Ga₂GeSe₂ (space group P3m1) by r2SCAN+rVV10 → ρ_calc 5.06 g/cm^3, E_hull (compound itself excluded from the hull) 9 meV atom⁻¹, crystal binding energy relative to isolated atoms 3.63 eV/atom
ZrTc₂ (space group I4₁/amd) by r2SCAN → ρ_calc 9.35 g/cm^3, crystal binding energy relative to isolated atoms 6.40 eV/atom, Fermi-level density of states 1.162 per eV per atom
Fe₃Ru₄Ge (space group Im-3m) by PBE → ρ_calc 10.15 g/cm^3, E_hull (compound itself excluded from the hull) 55 meV atom⁻¹, crystal binding energy relative to isolated atoms 5.70 eV/atom, Fermi-level density of states 0.92 per eV per atom
Hf2RuPdSn2 (space group P-4m2) by r2SCAN → ρ_calc 10.49 g/cm^3, E_hull (compound itself excluded from the hull) 121 meV atom⁻¹, crystal binding energy relative to isolated atoms 5.50 eV/atom, Fermi-level density of states 1.01 per eV per atom
RaPtO₂ (space group Cmcm) by r2SCAN → ρ_calc 9.10 g/cm^3, E_hull (compound itself excluded from the hull) 38 meV atom⁻¹, crystal binding energy relative to isolated atoms 4.90 eV/atom
Ti₂Sn (space group P2₁/m) by r2SCAN → ρ_calc 6.15 g/cm^3, crystal binding energy relative to isolated atoms 4.55 eV/atom, Fermi-level density of states 0.282 per eV per atom
LuRh₃B₂ (space group P6/mmm) by r2SCAN → ρ_calc 10.85 g/cm^3, E_hull (compound itself excluded from the hull) 1 meV atom⁻¹, crystal binding energy relative to isolated atoms 6.24 eV/atom, Fermi-level density of states 0.35 per eV per atom
KHCO₃ (space group P1) by r2SCAN → ρ_calc 2.09 g/cm^3, crystal binding energy relative to isolated atoms 4.83 eV/atom
BaGeO₃ (space group P-1) by r2SCAN+rVV10 → ρ_calc 5.01 g/cm^3, crystal binding energy relative to isolated atoms 5.46 eV/atom [measured: BaGeO3 (hexagonal): density = 4.73 g/cm³]
CaZrH₆ (space group Pm-3) by r2SCAN → ρ_calc 3.65 g/cm^3, crystal binding energy relative to isolated atoms 3.11 eV/atom
Na₂ZnTiO₄ (space group Pc) by r2SCAN → ρ_calc 3.38 g/cm^3, E_hull (compound itself excluded from the hull) 15 meV atom⁻¹, crystal binding energy relative to isolated atoms 4.85 eV/atom
RbNH₂SO₃ (space group Pbca) by r2SCAN → ρ_calc 2.88 g/cm^3, E_hull (compound itself excluded from the hull) 64 meV atom⁻¹, crystal binding energy relative to isolated atoms 3.95 eV/atom
Li₂SiCl₆ (space group P-31m) by r2SCAN+rVV10 → ρ_calc 2.48 g/cm^3, E_hull (compound itself excluded from the hull) 213 meV atom⁻¹, crystal binding energy relative to isolated atoms 3.34 eV/atom
Ba₂HfO₄ (space group I4/mmm) by r2SCAN+rVV10 → ρ_calc 7.42 g/cm^3, E_hull (compound itself excluded from the hull) -8 meV atom⁻¹, crystal binding energy relative to isolated atoms 6.71 eV/atom
LiSrP (space group P4/nmm) by r2SCAN → ρ_calc 3.19 g/cm^3, crystal binding energy relative to isolated atoms 3.40 eV/atom
ZnSiSbAs (space group Cc) by r2SCAN → ρ_calc 4.96 g/cm^3, E_hull (compound itself excluded from the hull) 42 meV atom⁻¹, crystal binding energy relative to isolated atoms 3.02 eV/atom
SnGeO₃ (space group R-3) by r2SCAN+rVV10 → ρ_calc 5.43 g/cm^3, E_hull (compound itself excluded from the hull) 20 meV atom⁻¹, crystal binding energy relative to isolated atoms 4.90 eV/atom
LiIn₃Bi (space group R3m) by r2SCAN+rVV10 → ρ_calc 6.10 g/cm^3, E_hull (compound itself excluded from the hull) 72 meV atom⁻¹, crystal binding energy relative to isolated atoms 2.53 eV/atom, Fermi-level density of states 0.28 per eV per atom
InSiTe₃ (space group C2/m) by rev-vdW-DF2 → ρ_calc 5.51 g/cm^3
ZrO2 (space group Pbcn) by vdW-DF3-opt2 → ρ_calc 5.49 g/cm^3, E_hull (compound itself excluded from the hull) 47 meV atom⁻¹ [measured: ZrO2 (phase not stated): density = 6.1 g/cm³ (structural zirconia ceramic)]
CsRbS (space group P4/nmm) by r2SCAN+rVV10 → ρ_calc 3.71 g/cm^3, E_hull (compound itself excluded from the hull) 33 meV atom⁻¹, crystal binding energy relative to isolated atoms 2.80 eV/atom
Cs₂NaGaI₆ (space group I4/m) by r2SCAN+rVV10 → ρ_calc 4.60 g/cm^3, crystal binding energy relative to isolated atoms 2.63 eV/atom
Nb₉S (space group Amm2) by r2SCAN → ρ_calc 8.18 g/cm^3, E_hull (compound itself excluded from the hull) 27 meV atom⁻¹, crystal binding energy relative to isolated atoms 6.30 eV/atom, Fermi-level density of states 1.11 per eV per atom
ordered Zr₀.₅Ti₁.₅As (space group I4mm) by r2SCAN → ρ_calc 6.31 g/cm^3, E_hull (compound itself excluded from the hull) 20 meV atom⁻¹, crystal binding energy relative to isolated atoms 5.25 eV/atom, Fermi-level density of states 0.51 per eV per atom